{"compound": "LaY5As6", "space_group": "C2/m", "system": "(010) surface, 6.2 Å film", "method": "HSE06", "remark": "doubtful: it includes the strain energy of another functional's geometry", "surface energy [J/m2]": 1.55}